Simulation summary

## NbMo2S3Se3 in P3m1
MN12-SX results
density of states N(E) averaged over approximately E<sub>F</sub> ± 0.2 eV: 0.219 states/eV per atom